With HSE06, we obtain for rhombohedral intermetallic SrAl [R$\bar{3}$m, No. 166] an average DOS within approximately ±0.2 eV of the Fermi level of 0.409 states/eV per atom and a Fermi-surface average of v$_F$ of 3.812 10⁵ m/s.
With PBEsol, we obtain for a (100)-oriented slab of intermetallic Pt$_2$Al (approximately 11 Å thick, with Au on the outermost Pt sites) an average DOS within approximately ±0.2 eV of the Fermi level of 0.434 states/eV per atom.
Calculations on Ge substituting for N (6-fold site) in ZnHfN2 [P3m1] (1 in 18) with optB86b-vdW yield a computed widest band gap in the vicinity of the Fermi level of 0.847 eV.
Calculations on the (11-20) surface of Ir7Rh2 [P-31m] (9.4 Å film) with HSE06 yield a computed bandgap energy of 0.00 eV.
With PBEsol, we obtain for hexagonal intermetallic MnCo$_3$Ni$_3$ [P6$_3$/m, No. 176] an E$_{form}$ of 0.00 eV atom⁻¹.
Calculations on a silver atom occupying a zinc lattice site (site 2 of 3) in orthorhombic intermetallic Sr$_2$AuZn$_4$Sn$_3$ [C222, No. 21] (1 in every 12 substituted) with r2SCAN yield a substitutional energy of 0.03 eV.
With HSE06, we obtain for a zinc atom occupying a nickel lattice site (site 2 of 2) in tetragonal intermetallic TiNi$_4$Al$_5$ [P4/mmm, No. 123] (1 in every 16 substituted) an average DOS within approximately ±0.4 eV of the Fermi level of 0.332 states/eV per atom.
With r2SCAN, we obtain for a (100) slab of monoclinic rubidium tin chloride (RbSnCl$_3$) [P2$_1$/m, No. 11] (5.5 Å slab) a surface energy of 0.12 J/m2.